Q: What does LC-ωPBE-D3(BJ)/SMD//B3LYP-D4 with no outer waters and a literature proton hydration energy give for the redox pair [NiF2(H2O)4]⁺/[NiF2(H2O)4]⁰ (aqueous, n = 1) (remark: the same calculation in ωB97M-V/SMD missed its lab check; the method's mean absolute error on like measurements is 0.44 V)?
A: The standard reduction potential vs SHE is 2.32 V.